Calculated properties

Q: What does r2SCAN+rVV10 give for a freestanding (110)-oriented rutile SnO2 (P42/mnm) film 4 cation layers thick (2×1 lateral cell, per face 1 × 3 O taken out and 1 × 2 N put in their place, per 43 Å² cell) (remark: not checked against measurements)?
A: The average bond length of 3-fold coordinated surface N is 2.05 Å, the average q_Bader of surface N bound to 3 cations is -1.48 e, the average bond length of 2-fold coordinated surface O is 1.99 Å, the average q_Bader of surface O bound to 2 cations is -1.20 e, the average bond length of 3-fold coordinated surface O is 2.11 Å and the average q_Bader of surface O bound to 3 cations is -1.29 e.

Q: What does rev-vdW-DF2 give for the reaction Rh(EtCp)(chd)* + O* → Rh(cyclo[CH2CHCHCHCHCH])(EtCp)* + OH* on Rh(111) precovered with 7.6 O per nm² (1.57 nm² cell, chd: 1,3-cyclohexadiene) (remark: the layer has a lower arrangement that the search missed; the search may have missed a lower arrangement of the layer)?
A: The C-H bond length in the transition state (breaking bond) is 1.34 Å, the forming H-O bond distance at the TS is 1.25 Å, the absolute value of the transition-state imaginary frequency, frozen slab is 1251 cm⁻¹, the transition-state net Bader charge of the adsorbate is 0.09 e and the ZPE correction to E_a,fwd is -0.15 eV.

Q: What does r2SCAN+rVV10 give for a C atom (in C2H6N; bonded to 3 H and N; one of 2 alike) of reacted Sn(NMe2)4 (split into C6H18N3Sn (on Cu) and C2H6N (on Cu)) on adsorbate-free Cu(100) (adsorption density 0.99 nm⁻²) (remark: other products may be lower)?
A: The d(C–H) is 1.10 Å, the d(C–N) is 1.46 Å and the height h above the top non-H atom of the adsorbate-free slab is 2.6 Å.

Q: What does r2SCAN-D4/SMD//B3LYP-D4 give for Si-O bond breaking by H2PO4⁻ in the water-solvated Si(CH3)(OH)2-OSi(OH)3 cluster model of a low-permittivity organosilicate (3 extra explicit H2O, [etchant] = 1 M, associative pathway) (remark: this method missed its lab check)?
A: The G(reactant complex) − G(separated reactants) at 25 °C is -24.0 kJ mol⁻¹, the activation free energy from the separated reactants to the first transition state (Si–O bond formation) at 25 °C is 44.7 kJ mol⁻¹, the Gibbs energy of the addition intermediate at 25 °C measured from the isolated reactants is 42.2 kJ mol⁻¹, the ΔG_TS2 (Si-O breaking + H transfer, T = 25 °C, relative to the free reactants) is 59.8 kJ mol⁻¹ and the Gibbs free energy of the product complex relative to the separated reactants at 25 °C is -12.1 kJ mol⁻¹.

Q: What does optB88-vdW//rev-vdW-DF2 give for the reaction AlH3(N(CH3)3)* → AlH2(N(CH3)3)* + H* on Al/Rh-terminated RhAl(110) precovered with 3.0 CH2CHCH2 per nm² (1.01 nm² cell) (remark: the same calculation in rev-vdW-DF2 missed its lab check on clean surfaces' barriers)?
A: The activation energy from the adsorbed reactant is 0.24 eV, the transition-state energy referenced to the vapour-phase reactant is -1.99 eV and the change in transition-state energy from the clean surface, with both energies relative to the gas is 0.95 eV.

Task: estimate the result of a collision-limit estimate on CCSD(T)//PBE0-D3(BJ) with Lindemann falloff for the gas-phase reaction MoCp(CO)2(NO) → Mo(CO)2(NO) + Cp (remark: not checked against measurements; a large T1 diagnostic; the program warned about an electronic state).
Answer: upper bound on the rate constant as log10(k/s⁻¹), 300 °C, 100 Pa N2 -26.2

Q: What does HSE06 ΔSCF on r2SCAN+rVV10 geometries give for a Co atom (bonded to 7 C) of intact adsorbed CoCp(CO)2 on bare MgO(100) (coverage 0.71 per nm²) (remark: its lab check passed, but had no case like this; its calibration, in a metal, may not carry over; less sure, as electrons probably drifted into a level that the hole pulls down; less sure for a transition metal in a compound)?
A: The E_B(Co 2p3/2) (adsorbate-free surface E_vac = 0, calibrated to one experimental line) is 786.19 eV.

Task: estimate the r2SCAN with semicore states result for an In atom (bonded to 6 O at 2.10 to 2.28 Å) (the higher in coupling of 2 such) in In2O3 (amorphous) (defect-free, melt-quenched sample 7) (remark: such values missed their lab check, which had only other elements; a learned potential made the glass).
Answer: C_Q(¹¹⁵In) -137 MHz